At the HISS level, a Ba2MgAu(11-20) slab [R3m] (d_slab = 4.7 Å) shows a work function Φ of 2.49 eV.
At the HSE06 hybrid DFT level, an YRh4Ga2Al(10-10) slab [R-3m] (d_slab = 5.0 Å) shows a work function Φ of 3.89 eV.
According to r2SCAN meta-GGA, a neutral Zr vacancy in a sheet of Hf2ZrS4Se2 (36-atom cell) has a work function Φ of 6.59 eV.
According to HISS, the (100) surface of Ca3RhCu [Pmmn] (12.6 Å film) has a work function Φ of 3.04 eV.
According to DFT (PBEsol), a ZrAu2(100) slab [I4/mmm] (d_slab = 8.9 Å) has a work function Φ of 4.23 eV.
At the r2SCAN meta-GGA level, a Sc4FeRh3(100) slab [I4/mmm] (d_slab = 11.2 Å) (remark: doubtful: the cell isn't fully relaxed) shows a work function Φ of 4.05 eV.
According to DFT (PBEsol), a (110) film of ZrTe (about 10 Å thick, with S for the outermost Te) has a work function Φ of 3.61 eV.
At the HSE06 hybrid DFT level, the (11-20) surface of SrMg2Pt [R3m] (13.8 Å film) shows a work function Φ of 3.06 eV.
At the vdW-DF3-opt2 level, a HfIr2Zn(110) slab [Fm-3m] (d_slab = 8.8 Å) shows a work function Φ of 4.77 eV.
At the DFT (PBEsol) level, a Sc4IrCu2In(11-20) slab [R-3m] (d_slab = 9.3 Å) shows a work function Φ of 3.63 eV.
At the r2SCAN meta-GGA level, a Ba4MgIn(110) slab [P4/mmm] (d_slab = 9.0 Å) shows a work function Φ of 2.56 eV.
According to r2SCAN meta-GGA, a TaPd2(001) slab [I4/mmm] (d_slab = 16.7 Å) has a work function Φ of 5.11 eV.